First-principles data

Crystal & Case & Functional & Remark & A$_{iso}$(⁷⁵As) [MHz] & ⁷⁵As anisotropic hyperfine constant b (A∥ = a + 2b) [MHz] \\
\hline
zinc-blende gallium(III) arsenide & vacant gallium site adjacent to a vacant arsenic site, charge +1, spin 1/2, about Cs symmetry, nucleus: As with 4 Ga at 2.45 to 2.47 Å, 4.08 Å from the atom with the most spin, mean of 2 alike & PBEsol on HSE06 geometries & sensitive to the k-mesh; the isotropic part lacks core polarization; in a test radical the isotropic part was over 25% off the all-electron value & 12.0 & 16.1 \\